Calculated properties

methylated amorphous SiO₂ with 2.8 Si-CH₃/nm² and 1.4 OH/nm² (model of SiOCH), reaction O-H* + Si(NCO)4 → O-Si(NCO)3* + HNCO at a full inhibitor layer of (dimethylamino)trimethylsilane (bound by SiMe3(NMe2) + H* → SiC3H9* + C2H7N; 0.7 per nm²), 1.45 nm² supercell; optB88-vdW//r²SCAN+rVV10 (remark: not checked against measurements; one patch of a glass that a learned potential made; the slab may have a lower form); ΔE‡ relative to the separated reactants: 0.87 eV; activation barrier from the adsorbed state: 1.84 eV; E_TS(inhibited) − E_TS(uninhibited), each at its best site: 0.49 eV; reaction energy from the separated reactants to the adsorbed products: -0.86 eV; energy of the separated products relative to the separated reactants: -0.40 eV
clean TiN(100), reaction [C6H6N]* + AlHMe2 → Me* + [C6H6N]AlHMe* (AlHMe2 = hydridodimethylaluminium) at a full inhibitor layer of aniline (bound by aniline → C6H6N* + ½ H2; 4.5 per nm²), less one molecule per cell,, 1.78 nm² supercell; optB88-vdW//r²SCAN+rVV10 (remark: not checked against measurements; a lower path may exist; its electronic state is in doubt; the top may be a constrained point on the way into the layer; the top of the way in, as none of the reaction's own was located); ΔE‡ relative to the separated reactants: -0.35 eV
clean Ru(0001) surface, reaction [C2H3O2]* + Ru(acac)3 → acac* + [C2H3O2]Ru(acac)2* (Ru(acac)3 = tris(acetylacetonato)ruthenium) at a full inhibitor layer of acetic acid (bound by AcOH → C2H3O2* + ½ H2; 7.6 per nm²), 1.57 nm² supercell; optB88-vdW//r²SCAN+rVV10 (remark: not checked against measurements; a structure isn't fully relaxed; a surface atom is drawn up, over an unknown barrier; from a constrained structure, not a true saddle); ΔE‡ relative to the separated reactants: 5.06 eV; activation barrier from the adsorbed state: 5.93 eV
hydroxylated (1̄11) surface of monoclinic ZrO₂, with 4.5 bridging OH groups per nm², reaction O-H* + MoO2Cl2 → O-MoO2Cl* + HCl at a full inhibitor layer of butanethiol (bound by BuSH + OH* → C4H9S* + H2O; 3.0 per nm²), 1.33 nm² supercell; optB88-vdW//r²SCAN+rVV10 (remark: not checked against measurements; from a constrained structure, not a true saddle; the products lie above the transition state); ΔE‡ relative to the separated reactants: -0.90 eV; E_TS(inhibited) − E_TS(uninhibited), each at its best site: 0.97 eV
a-HfO₂ slab with 6.7 surface OH per nm², reaction [C8H17O3P]H* + HfCp(NMe2)3 → [C8H17O3P]Hf(C5H5)(NMe2)2* + HNMe2 (HfCp(NMe2)3 = (cyclopentadienyl)tris(dimethylamido)hafnium) at a full inhibitor layer of octylphosphonic acid (bound by OctPO3H2 + OH* → PC8H17O3* + H* + H2O; 5.0 per nm²), 1.19 nm² supercell; ωB97M-V//r²SCAN+rVV10 (remark: not checked against measurements; from a constrained structure, not a true saddle; one patch of a glass that a learned potential made; the reference layer relaxed to a lower form); ΔE‡ relative to the separated reactants: 6.41 eV; activation barrier from the adsorbed state: 7.14 eV
clean Cu(111) surface, reaction Ru(tmm)(CO)3 → Ru(tmm)(CO)2* + CO* (Ru(tmm)(CO)3 = tricarbonyl(trimethylenemethane)ruthenium) at a full inhibitor layer of p-toluidine (bound by toluidine → C7H8N* + ½ H2; 4.0 per nm²), less one molecule per cell,, 1.48 nm² supercell; rev-vdW-DF2//r²SCAN+rVV10 (remark: not checked against measurements; the inhibitors move aside, over an unknown barrier; the top may be a constrained point on the way into the layer); ΔE‡ relative to the separated reactants: 0.16 eV; E_TS(inhibited) − E_TS(uninhibited), each at its best site: 0.21 eV
clean Mo(110) surface, reaction Al(iBu)3 → C12H26Al* + H* (by C-H scission; Al(iBu)3 = triisobutylaluminium) at a full inhibitor layer of aniline (bound by aniline → C6H6N* + ½ H2; 2.6 per nm²), 1.54 nm² supercell; r²SCAN+rVV10 (remark: not checked against measurements; from a constrained structure, not a true saddle); ΔE‡ relative to the separated reactants: 1.99 eV; activation barrier from the adsorbed state: 3.14 eV; E_TS(inhibited) − E_TS(uninhibited), each at its best site: 4.55 eV
clean W(110) surface, reaction WOCl4 → WOCl4* (between the inhibitors) at a full inhibitor layer of butanethiol (bound by BuSH → C4H9S* + ½ H2; 6.1 per nm²), less one molecule per cell,, 1.48 nm² supercell; optB88-vdW//r²SCAN+rVV10 (remark: not checked against measurements; a lower path may exist; its electronic state is in doubt; the inhibitors move aside, over an unknown barrier; the reference layer relaxed to a lower form; the top may be a constrained point on the way into the layer); ΔE‡ relative to the separated reactants: -1.50 eV
a-Al₂O₃ slab with 7.2 surface OH per nm², reaction C10H23OSi* + H2 → C10H24OSi + H* at a full inhibitor layer of (dimethylamino)dimethyl(octyl)silane (bound by SiMe2(nOct)(NMe2) + H* → SiC10H23* + C2H7N; 2.7 per nm²), 1.11 nm² supercell; r²SCAN+rVV10 (remark: this method missed its lab check on layers' densities and losses; crowded by its periodic images; one patch of a glass that a learned potential made; the slab has a lower form); ΔE‡ relative to the separated reactants: 1.65 eV